* TaAs (tantalum arsenide) [I41md, #109], unsupported Ø 1.62 nm nanowire with [110] axial orientation, made, 58 atoms per unit cell, composition Ta29As29, T = 300 K, transport along the wire axis: RPBE on rescaled r2SCAN geometries (remark: not checked against measurements; partly reconstructed from the ideal cut; a lower structure may have been missed) Sharvin conductance at a Fermi-level offset of -0.2 eV 4.92 G₀, Sharvin conductance at a Fermi-level offset of -0.1 eV 3.88 G₀, Sharvin conductance at a Fermi-level offset of +0.1 eV 3.43 G₀, Sharvin conductance at a Fermi-level offset of +0.2 eV 4.09 G₀
* HfSi2 (hafnium silicide) [Cmcm, #63], unsupported Ø 0.82 nm nanowire with [100] axial orientation, made, 12 atoms per unit cell, composition Hf4Si8, T = 300 K, transport along the wire axis: RPBE on rescaled r2SCAN geometries (remark: not checked against measurements; partly reconstructed from the ideal cut) Sharvin conductance at a Fermi-level offset of -0.2 eV 3.92 G₀, Sharvin conductance at a Fermi-level offset of -0.1 eV 3.66 G₀, Sharvin conductance at a Fermi-level offset of +0.1 eV 2.91 G₀, Sharvin conductance at a Fermi-level offset of +0.2 eV 2.66 G₀
* TaSi2 (tantalum silicide) [P6222, #180], unsupported Ø 0.47 nm nanowire with [0001] axial orientation, made, 8 atoms per unit cell, composition Ta3Si5, T = 300 K, transport along the wire axis: DFT (r2SCAN) (remark: not checked against measurements; very sensitive to the Fermi level; another spin state competes) Sharvin conductance at a Fermi-level offset of -0.2 eV 2.52 G₀, Sharvin conductance at a Fermi-level offset of -0.1 eV 2.85 G₀, Sharvin conductance at a Fermi-level offset of +0.1 eV 1.05 G₀, Sharvin conductance at a Fermi-level offset of +0.2 eV 0.998 G₀
* Mo3Si (molybdenum silicide) [Pm-3n, #223], unsupported Ø 0.96 nm nanowire with [100] axial orientation, made, 24 atoms per unit cell, composition Mo18Si6, T = 300 K, transport along the wire axis: DFT (r2SCAN) (remark: not checked against measurements; magnetic here, unlike the bulk, perhaps spuriously) Sharvin conductance 5.88 G₀, area-normalized ballistic conductance 0.635 ×10¹⁵ S/m², ballistic conductance per unit area normalised by its bulk value 0.769, electrical conductivity normalized to the bulk value for the same constant relaxation time 0.473, ratio of majority-spin to total ballistic conductance 45 %
* Re [P63/mmc, #194], unsupported Ø 0.56 nm nanowire with [10-10] axial orientation, made, 8 atoms/cell, 300 K, I ∥ wire axis: PBEsol on rescaled r2SCAN geometries (remark: not checked against measurements) Sharvin conductance at a Fermi-level offset of -0.2 eV 3.59 G₀, Sharvin conductance at a Fermi-level offset of -0.1 eV 2.82 G₀, Sharvin conductance at a Fermi-level offset of +0.1 eV 5.29 G₀, Sharvin conductance at a Fermi-level offset of +0.2 eV 3.71 G₀
* Cu2Al3 [P-3m1], free-standing 1.09 nm diameter [0001] nanowire, 32 atoms per repeat, as Al19Cu13, 300 K, current along the wire: PBEsol on rescaled r2SCAN geometries (remark: not checked against measurements) Sharvin conductance at a Fermi-level offset of -0.2 eV 6.67 G₀, Sharvin conductance at a Fermi-level offset of -0.1 eV 6.87 G₀, Sharvin conductance at a Fermi-level offset of +0.1 eV 7.97 G₀, Sharvin conductance at a Fermi-level offset of +0.2 eV 7.54 G₀
* Al3Hf [I4/mmm], free-standing 0.81 nm diameter [100] nanowire, D022 structure, 12 atoms per repeat, as Al9Hf3, 300 K, current along the wire: PBEsol + non-self-consistent spin-orbit coupling on rescaled r2SCAN geometries (remark: not checked against measurements; functionals differ widely on its moments) Sharvin conductance at a Fermi-level offset of -0.2 eV 3.84 G₀, Sharvin conductance at a Fermi-level offset of -0.1 eV 4.00 G₀, Sharvin conductance at a Fermi-level offset of +0.1 eV 3.41 G₀, Sharvin conductance at a Fermi-level offset of +0.2 eV 3.79 G₀
* Pt2Al3 [P-3m1], free-standing 0.97 nm diameter [0001] nanowire, 24 atoms per repeat, as Al14Pt10, 300 K, current along the wire: RPBE on rescaled r2SCAN geometries (remark: not checked against measurements) Sharvin conductance 4.61 G₀, area-normalized ballistic conductance 0.472 ×10¹⁵ S/m², ballistic conductance per unit area normalised by its bulk value 1.46, electrical conductivity normalized to the bulk value for the same constant relaxation time 1.03